{"compound": "monoclinic Bi₁₁NiF₃₆ (001)", "space_group": "C2", "method": "DFT (PBEsol)", "E_surf [J/m2]": 0.33}
{"compound": "tetragonal KMgAs (001)", "space_group": "P4/nmm", "method": "r2SCAN+rVV10", "E_surf [J/m2]": 0.25}
{"compound": "monoclinic La₃NiPt (201)", "space_group": "P2₁/m", "system": "spin-paired calculation", "method": "r2SCAN meta-GGA", "E_surf [J/m2]": 0.73}
{"compound": "tetragonal Cs₃Mg₂Cl₇ (101)", "space_group": "I4/mmm", "method": "r2SCAN+rVV10", "E_surf [J/m2]": 0.32}
{"compound": "tetragonal Ta₂V₃Si₃ (111)", "space_group": "I4cm", "method": "r2SCAN meta-GGA", "E_surf [J/m2]": 2.83}
{"compound": "HfRh3B", "space_group": "Pm-3m", "system": "(111) surface", "method": "r2SCAN meta-GGA", "E_surf [J/m2]": 2.24}
{"compound": "orthorhombic CaIrIn₂ (001)", "space_group": "Cmcm", "method": "r2SCAN meta-GGA", "E_surf [J/m2]": 1.04}
{"compound": "orthorhombic La₄Sb₃O₄ (100)", "space_group": "Amm2", "method": "r2SCAN+rVV10", "remark": "perhaps lowered by a distortion", "E_surf [J/m2]": 0.92}
{"compound": "orthorhombic DyPdSn (201)", "space_group": "Pnma", "method": "r2SCAN meta-GGA", "E_surf [J/m2]": 1.23}
{"compound": "stannite Ag₂ZnSnS₄ (103)", "method": "r2SCAN+rVV10", "E_surf [J/m2]": 0.61}
{"compound": "L10 NiPt (201)", "method": "r2SCAN meta-GGA", "E_surf [J/m2]": 2.01}
{"compound": "monoclinic Ag₈Sn₃WTe₄S₈ (010)", "space_group": "Cm", "method": "r2SCAN+rVV10", "E_surf [J/m2]": 0.66}